Q: What does r2SCAN+rVV10 give for TiF4 (titanium tetrafluoride) (P-1, no. 2)?
A: The hole effective mass at 5° from the c axis is 5.1 mₑ, the effective mass of holes at 12° to the b-axis is 20 mₑ and the hole effective mass at 6° from the a* axis is 32 mₑ.

Task: estimate the DFT (r2SCAN) result for KB21H18 (C2, no. 5).
Answer: b-axis hole effective mass 11 mₑ and effective mass of holes in the a direction 18 mₑ

Q: What does DFT (r2SCAN) give for In2TeO6 (indium tellurate) (P4_2/mnm, no. 136)?
A: The hole effective mass in the ab plane is 1.9 mₑ and the hole mass parallel to the c-axis is 2.4 mₑ.

Q: What does DFT (r2SCAN) give for SrAgF4 (strontium silver fluoride) (I4/mcm, no. 140)?
A: The hole effective mass in the ab plane is 36 mₑ.

Q: What does r2SCAN+rVV10 give for TlEuCl3 (Cmcm)?
A: The hole mass parallel to the c-axis is 17 mₑ and the effective mass of holes in the a direction is 18 mₑ.

Task: estimate the r2SCAN+rVV10 result for CeBr4 (P2/c).
Answer: b-axis hole effective mass 1.6 mₑ, effective mass of holes at an angle of 2° to [101] 1.8 mₑ and hole effective mass along [10−1] 31 mₑ

Q: What does r2SCAN+rVV10 give for C7H8CdN4O5S (P2_1, no. 4)?
A: The b-axis hole effective mass is 6.8 mₑ, the hole effective mass at 3° from the a* axis is 20 mₑ and the hole effective mass at 3° from the c axis is 37 mₑ.

Task: estimate the r2SCAN+rVV10 result for C24H31BN9Tl (R3m, no. 160).
Answer: hole effective mass in the ab plane 1.1 mₑ and hole mass parallel to the c-axis 3.9 mₑ

Task: estimate the r2SCAN+rVV10 result for Cs2RbBiCl6 (P21/c).
Answer: out-of-plane hole effective mass (⊥ ab) 3.4 mₑ, b-axis hole effective mass 3.7 mₑ and effective mass of holes in the a direction 4.6 mₑ

Q: What does r2SCAN+rVV10 give for KSnCl3 (potassium trichlorostannate) (R3c, no. 161)?
A: The hole effective mass in the ab plane is 1.4 mₑ and the hole mass parallel to the c-axis is 4.3 mₑ.

Q: What does DFT (r2SCAN) give for T′-La2CuO4 (I4/mmm)?
A: The hole effective mass in the ab plane is 0.35 mₑ.

Task: estimate the r2SCAN+rVV10 result for Gd2CI2 (P-3m1).
Answer: hole effective mass in the ab plane 0.73 mₑ and hole mass parallel to the c-axis 3.8 mₑ

Q: What does r2SCAN+rVV10 give for C10H8MnN14 (P-1, no. 2)?
A: The effective mass of holes in the a direction is 23 mₑ.

Q: What does r2SCAN+rVV10 give for Cs2Cd2Po2S (C2/m, no. 12)?
A: The b-axis hole effective mass is 0.27 mₑ, the hole effective mass at 7 degrees from the direction perpendicular to the ab plane is 2.2 mₑ and the hole effective mass at 7° from the a axis is 3.5 mₑ.

Task: estimate the DFT (r2SCAN) result for FrS2AtO8 (C2/m, no. 12).
Answer: b-axis hole effective mass 3.3 mₑ, hole mass parallel to the c-axis 35 mₑ and hole effective mass perpendicular to the bc plane 43 mₑ

Task: estimate the DFT (r2SCAN) result for LiBi2RuO6 (lithium bismuth ruthenium oxide) (P2_1/c, no. 14).
Answer: hole effective mass at 14 degrees from the direction perpendicular to the ab plane 0.69 mₑ, b-axis hole effective mass 0.73 mₑ and hole effective mass at 14° from the a axis 1.5 mₑ

Q: What does r2SCAN+U+rVV10 give for YMnInBr6 (yttrium manganese indium bromide) (P-31c, no. 163)?
A: The hole effective mass in the ab plane is 1.4 mₑ and the hole mass parallel to the c-axis is 0.65 mₑ.

Q: What does DFT (r2SCAN) give for LiY3Si2O8F2 (C2/c, no. 15)?
A: The hole mass parallel to the c-axis is 3.1 mₑ, the hole effective mass perpendicular to the bc plane is 6.8 mₑ and the b-axis hole effective mass is 28 mₑ.

Q: What does r2SCAN+rVV10 give for BaZnS2 (barium zinc sulfide) (Pnma, no. 62)?
A: The effective mass of holes in the a direction is 0.28 mₑ, the hole mass parallel to the c-axis is 2.6 mₑ and the b-axis hole effective mass is 3.8 mₑ.

Q: What does r2SCAN+U give for Ni(BF4)F (C2/c, no. 15)?
A: The hole mass parallel to the c-axis is 1.5 mₑ.

Task: estimate the r2SCAN+rVV10 result for BiAsN (Cm, no. 8).
Answer: effective mass of holes in the a direction 0.39 mₑ, b-axis hole effective mass 0.49 mₑ and out-of-plane hole effective mass (⊥ ab) 8.5 mₑ

Q: What does r2SCAN+U+rVV10 give for KPb2CrBr8 (P2/m)?
A: The hole effective mass at 13 degrees from the direction perpendicular to the ab plane is 0.71 mₑ, the hole effective mass at 13° from the a axis is 1.6 mₑ and the b-axis hole effective mass is 5.4 mₑ.

Task: estimate the r2SCAN+rVV10 result for Ba2SnBi2 intermetallic (Cmc2_1, no. 36).
Answer: b-axis hole effective mass 0.15 mₑ, effective mass of holes in the a direction 0.16 mₑ and hole mass parallel to the c-axis 1.0 mₑ

Task: estimate the r2SCAN+rVV10 result for C11H11N5O5 (P-1, no. 2).
Answer: hole effective mass at 2° from the a axis 5.0 mₑ and hole effective mass at 7 degrees from the direction perpendicular to the ab plane 19 mₑ